Q: What does LDA give for a sheet of CuI [P3m1] (1 layer)?
A: The electron band mass is 0.30 m0.

Q: What does GGA-PBEsol give for a neutral C vacancy (4-fold site) in ZrSiC2 [P63mc] (32-atom cell)?
A: The avg. 1NN radial relaxation around the defect (+ outward, − inward) is -0.041 Å and the maximum atomic displacement in the host lattice is 0.092 Å.

Q: What does PBE+D3(BJ) give for a sheet of Mo2S3Se [Pmn21] (2 layers)?
A: The average nearest-neighbour interatomic distance is 2.420 Å, the vertical height h between the lowest and highest atoms is 9.456 Å and the average spacing between neighboring layers is 6.165 Å.

Q: What does PW91 give for a BrSW(001) slab [F-43m] (10.1 Å film)?
A: The electron affinity is 3.95 eV.

Q: What does LDA give for neutral silicon on the germanium site (SiGe) (next to 2 Ge and 2 Si) in Ge5Si [Imm2] (under -0.75% of biaxial strain in the (001) plane, 54-atom cell, Ge-rich) (remark: doubtful: it includes the strain energy of another functional's geometry)?
A: The formation energy E_f is -0.03 eV.

Q: What does r²SCAN give for Ge substituting for N (next to 3 Zr) in Zr3Si3N8 [R3] (1 in 16)?
A: The calculated max. energy gap near EF is 0.638 eV and the calculated gap between the highest occupied and lowest unoccupied levels is 0.280 eV.

Q: What does PBE+D3(BJ) give for an ultrathin sheet of Hf4Se10Zr [C2/m] (2 layers)?
A: The ionization potential (IP) is 5.45 eV.

Q: What does r²SCAN give for C3Ge2Si5 [Cm]?
A: The mean bond length at the Ge site for 4-fold coordination is 2.303 Å.

Task: estimate the GGA-PBEsol result for zinc-site indium (InZn) (next to 4 Se) in MgS2Se2Zn3 [P3m1] (1 in 12) (remark: doubtful: the moment doesn't fit the electron count, so bands are partly filled on this k-mesh).
Answer: net spin magnetization integrated over the cell 0.667 Bohr magnetons and highest spin magnetic moment among all atomic sites 0.152 Bohr magnetons

Q: What does GGA-PBEsol give for tin-site tantalum (TaSn) in GeO8Si2Sn [Pm] (1 in 4) (remark: doubtful: the moment doesn't fit the electron count, so bands are partly filled on this k-mesh)?
A: The calculated max. energy gap near EF is 2.337 eV and the calculated gap between the highest occupied and lowest unoccupied levels is 0.000 eV.

Task: estimate the GGA-PBEsol result for InSe4V [P2/m].
Answer: magnetization M 0.05 μ_B/atom

Task: estimate the r²SCAN result for a Mo2W(110) slab [I4/mmm] (11.1 Å film).
Answer: density of electronic states g(E) within roughly 0.2 eV on either side of the Fermi level 0.682 states/eV per atom